Simulation summary

formula & space group & case & theory & static permittivity \\
\hline
LiC & No. 71 & -1.5% biaxial strain in the (100) plane & DFT (PBE) & 6 \\